{"formula": "Ru(C2H5)Cp(CO)2 adsorbed on Ru(10-15) precovered with 11.8 H per nm²", "case": "slab cell with a surface area of 1.69 nm²", "xc": "rev-vdW-DF2", "shortest Ru-Ru bond length at the adsorbate/surface interface [angstrom]": 2.72, "nearest-neighbour C_ads–Ru_surf distance [angstrom]": 1.92, "nearest-neighbour O_ads–Ru_surf distance [angstrom]": 2.13, "d_max(Ru-C) within the adsorbate [angstrom]": 2.37, "d_max(C-C) within the adsorbate [angstrom]": 1.51, "d_max(C-O) within the adsorbate [angstrom]": 1.23}
{"formula": "aqueous-phase Si–O bond breaking in the Si(OH)3-OB(OH)2 borosilicate-glass cluster model by anionic OH⁻ with N(CH3)4⁺", "case": "with 3 extra water molecules treated explicitly, 1 mol L⁻¹ preassembled etchant, via an associative pathway", "xc": "B3LYP-D4/C-PCM", "remark": "this method missed its lab check", "rise in G at 25 °C evaluated between the same two points as the ωB97M-V barrier [kJ/mol]": 70.4}
{"formula": "α-cristobalite SiO2(101) surface with 4.9 single silanol groups per nm²", "case": "Br atom (in Br2Sb; bonded to Sb; one of 2 alike) of the adsorbed product of the step O-H* + SbBr3 → O-SbBr2* + HBr, adsorbed at a surface density of 0.61 × 10¹⁴ per cm²", "xc": "r2SCAN ΔSCF on r2SCAN+rVV10 geometries", "remark": "not checked against measurements; the product may have lower forms; less sure, as electrons probably drifted into a level that the hole pulls down", "Br 3d5/2 core-electron binding energy shift (ΔCEBE) relative to Br bound to Sb in an isolated SbBr3 molecule [eV]": -0.95, "final-state contribution to the Br 3d5/2 core-level shift relative to Br bonded to Sb in gas-phase SbBr3 [eV]": -0.55}
{"formula": "gaseous Au(PF3)", "case": "name: (trifluorophosphine)gold", "xc": "G0W0@ωB97X-D3(BJ)//ωB97X-D3(BJ)", "remark": "not checked against measurements", "binding energy of occupied level 1 counted down from the HOMO, degenerate levels counted once [eV]": 7.2, "binding energy of occupied level 2 counted down from the HOMO, degenerate levels counted once [eV]": 10.4, "binding energy of occupied level 3 counted down from the HOMO, degenerate levels counted once [eV]": 10.8, "binding energy of occupied level 4 counted down from the HOMO, degenerate levels counted once [eV]": 11.4, "binding energy of occupied level 5 counted down from the HOMO, degenerate levels counted once [eV]": 11.7, "binding energy of occupied level 6 counted down from the HOMO, degenerate levels counted once [eV]": 12.0}
{"formula": "gas-phase ligand-exchange reaction MoO2Br2 + TiCl4 → MoO2BrCl + TiBrCl3", "xc": "ωB97X-D3(BJ)", "TS entropy at 298 K and 1 bar relative to separated reactants (singlet pathway, step 2 of 2) [J/(mol K)]": -171.9, "zero-point correction to the barrier measured from the separated reactants for step 2 of 2 on the singlet pathway [kJ/mol]": 1.8}
{"formula": "hydroxylated anatase TiO2(001), with 4.7 terminal OH per nm²", "case": "reaction O-H* + O-Ti(OEt)3* → (O)2Ti(OEt)2* + EtOH (later ligand exchange; following O-H* + Ti(OEt)4 → O-Ti(OEt)3* + EtOH; the grafted Ti is bonded to one O and one OH of the surface), 1.28 nm² cell", "xc": "HSE06-D3(BJ)//r2SCAN+rVV10", "remark": "r2SCAN+rVV10 missed its lab check on barriers; a higher saddle may lie on the way; a lower path may exist", "energy barrier [eV]": 0.71, "reverse activation energy from the adsorbed products [eV]": 0.43, "ΔE‡_overall, largest rise from any state to a subsequent one, desorption step included [eV]": 0.85}
{"formula": "amorphous In-Zn oxide (In:Zn = 1:1)", "case": "In atom (bonded to 5 O; 2.83 Å from the defect) at an O vacancy (charge +2; the missing O was bonded to 2 In and 2 Zn; nearest metals Zn at 2.4 Å, In at 2.5 Å, Zn at 2.7 Å, In at 2.8 Å and Zn at 2.9 Å)", "xc": "HSE06 on r2SCAN geometries", "remark": "such values missed their lab check, which had only other elements; a learned potential made the glass", "nuclear quadrupole interaction constant C_Q(¹¹⁵In) [MHz]": -101}
{"formula": "Pt(111) precovered with O at 0.25 ML (fcc hollow, 2×2 cell)", "case": "etch step *Pt + *OH + HCl(g) → *Pt-Cl + H2O(g) (HCl turning OH into H2O; once the site has reacted with 1 HCl), 1.07 nm² slab cell", "xc": "RPBE//r2SCAN+rVV10", "remark": "not checked against measurements; its electronic state is in doubt", "ΔE_ads before reaction (negative if bound) [eV]": 0.17, "energy change of reaction, separated reactants to products after desorption [eV]": -1.03, "minimum ΔE_rxn over the sites sampled (separated reactants → separated products) [eV]": -0.97, "reaction energy to the adsorbed products, referenced to the separated reactants, excluding desorption [eV]": -1.16, "desorption energy of the volatile product [eV]": 0.13}
{"formula": "monoclinic ZrO2", "sg": "P21/c", "case": "W incorporated on the Zr sublattice, charge 0, spin 1, about C1 symmetry, nucleus: Zr with 7 O at 2.05 to 2.28 Å, 3.44 Å from the atom with the most spin", "xc": "DD-PBE0 on HSE06 geometries", "Voronoi atomic spin population ρ [electrons]": 0.009}
{"formula": "wurtzite GaN", "case": "B incorporated on the Ga sublattice next to a N monovacancy, charge +3, Cs symmetry, local vibrational mode: the 8th highest of 9, in a phonon gap", "xc": "r²SCAN", "remark": "its lab check passed, but had no case like this", "harm. freq. [cm-1]": 422, "harmonic LVM frequency for ¹⁰B instead of ¹¹B at the defect B site [cm-1]": 426}
{"formula": "threefold-coordinated Ga atom with one dangling bond and three As neighbours, near the interface between HfO2 and GaAs(110)", "case": "1.0 Å into the GaAs from interface 1, the upper (110) face of GaAs against HfO2, total charge +1, reaction: Ga-H + H on an anion → bare Ga + H2", "xc": "r²SCAN", "remark": "one path at one site in one model; the reactants have a lower arrangement; only H's modes are counted; not checked against measurements", "zero-point energy contribution to the forward reaction barrier for hydrogen (¹H) [eV]": -0.143, "ZPE correction to Ea,fwd with D in place of H [eV]": -0.101, "change in reverse barrier height due to zero-point energy, H case [eV]": -0.040, "ΔE_ZPE,rev (D) [eV]": -0.028, "zero-point vibrational energy (ZPVE) correction to the energy of reaction, with H [eV]": -0.103, "ZPE correction to the reaction energy (D) [eV]": -0.073}
{"formula": "cubic diamond (C)", "case": "N at a substitutional site next to O at a substitutional site, charge 0, Cs symmetry, atom: the defect's N, with 3 C as neighbours", "xc": "HSE06 at r2SCAN's lattice", "Einstein frequency along the stiffest axis (all other atoms fixed) [cm-1]": 1014}
{"formula": "w-AlN", "case": "S incorporated on the N sublattice next to Zr incorporated on the Al sublattice, charge 0, spin 1, about C3v symmetry, nucleus: S with 3 Al at 2.19 Å and 1 Zr at 2.43 Å, part of the defect, 2.43 Å from the atom with the most spin", "xc": "HSE", "remark": "the isotropic part lacks core polarization", "smallest-magnitude principal component of A(³³S) [MHz]": -10.6, "intermediate-magnitude principal value of the ³³S hyperfine tensor [MHz]": -10.6, "³³S A-tensor eigenvalue with the largest absolute value [MHz]": -12.4}
{"formula": "beta-Ga2O3", "sg": "C2/m", "case": "As interstitial defect, charge state +5", "xc": "GGA-PBEsol", "nearest-neighbor As–O distance (2 O atoms) [angstrom]": 1.84, "force constant k of the As–O stretch (2 nearest O atoms) [eV/Å²]": 10.2, "As–O distance (3rd to 6th nearest O atoms) [angstrom]": 1.87, "As–O bond-stretching force constant k (3rd–6th closest O atoms) [eV/Å²]": 6.8}
{"formula": "Pd on 1L 1T-PtSe2 (one adsorbed atom)", "xc": "rev-vdW-DF2", "remark": "the same calculation in r2SCAN+rVV10 missed its lab check on barriers", "hopping diffusion barrier E_hop along the lowest-barrier direction [eV]": 0.188}
{"formula": "a-GaZnO (Ga:Zn = 1:5)", "case": "O atom (neighbours Ga at 1.80 Å (which has 3 O), Ga at 1.86 Å (4 O), Zn at 1.99 Å (4 O); 2.76 Å from the defect) at an O vacancy (charge +2; the missing O was bonded to 2 Ga and 1 Zn; nearest metals Ga at 2.1 Å, Zn at 2.6 Å, Zn at 3.0 Å, Ga at 3.3 Å and Zn at 3.4 Å), broadening = 1 eV, energy calibrated to expt. ZnO peak", "xc": "r2SCAN with half a core hole", "remark": "such values missed their lab check; a learned potential made the glass", "O K-edge onset energy (σ = 0.25 Mb) [eV]": 531.87, "spectral centroid Ec of the oxygen K-edge absorption in the range 528 to 548 eV [eV]": 539.26, "O K-edge NEXAFS peak position (1st of 2) [eV]": 533.0, "energy of the 2nd of 2 peaks in the O K-edge XANES [eV]": 538.7}